First-principles data

PBE predicts that cubic perovskite caesium magnesium fluoride (at the lattice parameters of RbMgF3) has an average electron effective mass of 0.44 m0.